Calculated properties

| Crystal | Space group | Case | experiment | Functional | Remark | Conduction-band effective mass [m0] |
|---|---|---|---|---|---|---|
| Ca6SO2F6 | P-31m | - | - | rVV10 | - | 0.50 |
| Ti3Ca4O10 | I4/mmm | under an applied pressure of 20 GPa | - | r2SCAN meta-GGA | - | 0.58 |
| Cs2Na2HgSb2 | R-3m | - | - | DFT (PBEsol) | - | 0.26 |
| yttrium oxytelluride (Y2O2Te) | I4/mmm | (110)-plane biaxial strain: +2% | - | DFT-LDA | doubtful | 1.83 |
| CoBaNaH6 | F-43m | - | - | HSE06 hybrid DFT | - | 1.05 |
| Li2HgSiSe4 | Ama2 | - | - | DFT (PBEsol) | - | 0.13 |
| CsRb2CdF5 | Immm | -2.25% biaxial strain in the (100) plane | - | GLLB-SC | - | 0.69 |
| NbHfLaO6 | P312 | - | - | HSE12s | - | 1.50 |
| C16H6F4N2O2 | P2_1/c | under an applied pressure of 6 GPa | - | HISS | doubtful | 2.19 |
| SnCaK2O4 | P2/m | - | - | DFT (PBEsol) | - | 0.34 |
| SrNa4Te2F2 | P4/mmm | - | - | r2SCAN+D3(BJ) | - | 0.45 |
| RbHg2ScTe4 | I222 | - | - | DFT (PBEsol) | - | 0.48 |
| C22H10Cl4N2 | P-1 | - | - | r2SCAN+rVV10 | - | 2.21 |
| WSnO5 | C2 | under uniaxial strain of +2% in the [010] direction | - | DFT (PBEsol) | - | 1.25 |
| beta-iron disilicide | - | (100)-plane biaxial strain: -3% | - | GLLB-SC | doubtful | 4.07 |
| C6H4BrNO | P2_1 | - | - | DFT-LDA | doubtful: it relaxed to a cell whose proportions differ from the given one's by over 8% | 0.96 |
| BaAsO3 | Fm-3m | - | - | SCAN+rVV10 | - | 0.24 |
| Pb2Zn2SSe3 | R3m | - | - | r2SCAN meta-GGA | - | 0.73 |
| Zr3SnPb2O9 | P4/mmm | using the Pb2SnTi3O9 cell parameters | - | r2SCAN+rVV10 | doubtful | 0.25 |
| GaScYN3 | Imm2 | under an applied pressure of 5 GPa | - | LAK | - | 0.41 |
| N-Nb2O5 | C2/m | +3% biaxial strain in the (100) plane | Nb2O5 (α): electron mass 4 m_e (oxygen-deficient, n-type, Seebeck effect) | DFT (PBEsol) | - | 0.63 |
| AuNa3Te2 | I4_132 | +3.6% axial strain along [111] at fixed cross-section | - | DFT (PBEsol) | - | 0.25 |
| Ga2Al2B3N7 | Imm2 | - | - | DFT (PBEsol) | - | 0.61 |
| zinc aluminate spinel | Fd-3m | applied [001]–[110] shear of +3% | - | DFT (PBEsol) | - | 0.34 |
| LiRbH2Br2Cl2 | C2 | +2.4% axial strain along [010] at fixed cross-section | - | r2SCAN meta-GGA | - | 0.44 |
| GaLaBi2O6 | R3 | - | - | WC | - | 0.79 |
| BaNa4As2 | R-3m | ε_biax = +3% in the (10-10) plane, all other strains zero | - | HLE16 | - | 0.18 |
| AuSb3O6 | P2/m | under an applied pressure of 15 GPa | - | TASK | doubtful | 2.05 |
| ordered Ga0.5Al0.5P | P-4m2 | under an applied pressure of 2 GPa | - | r2SCAN meta-GGA | - | 0.40 |
| YTaO4 | Cmc21 | on the lattice of BiTaO4 | - | DFT (PBEsol) | doubtful | 1.66 |
| ZrSSe | Pmn2_1 | - | - | rVV10 | - | 1.05 |
| Mo3S4Se2 | Cm | - | - | r2SCAN+D3(BJ) | doubtful | 0.65 |